Computed values

N12 run on AuRhS2 (P6_3/mmc) (remark: without LO-TO splitting) finished: ω_max(Γ) = 429 cm-1